Computed values

We ran PBEsol on Co_Mg (site 2 of 2) in magnesium orthosilicate [P-3m1, #164] (1 of 12 replaced) and found that its total magnetic moment per cell is 3 Bohr magnetons and its largest atomic spin magnetic moment is 2.510 Bohr magnetons.